Simulation summary

pristine Cu(111) compared to a-SiO2 with a surface OH density of 4.1 per nm², initial uptake of triethylaluminium with no inhibitor, precursor partial pressure 10 Pa
functional: transition-state theory on optB88-vdW//r²SCAN+rVV10 (no better than guessing on published processes)
remark: r2SCAN+rVV10 missed its lab check on sticking probabilities; first steps on ideal surfaces, not a film's selectivity; one patch of a glass that a learned potential made; the limits are for a further step that takes 1 s or no time; the slab has a lower form; this approach missed its lab check on selectivity; uptake on Cu(111) may be too high
lower limit of log10 of the uptake-rate ratio Cu(111)/SiO2 at 150 °C: -1.9
lower limit of log10 of the uptake-rate ratio Cu(111)/SiO2 at 250 °C: -2.5
lower limit of log10 of the uptake-rate ratio Cu(111)/SiO2 at 350 °C: -2.9
upper limit of log10(R_Cu(111)/R_SiO2) for uptake at 150 °C: 0.0
upper limit of log10(R_Cu(111)/R_SiO2) for uptake at 250 °C: 0.0
upper limit of log10(R_Cu(111)/R_SiO2) for uptake at 350 °C: 0.0